Mn1 Te1 (P6₃/mmc), at p = 3 GPa by PET-OMat-S (machine-learned potential) => H − HZB -210.0 meV/atom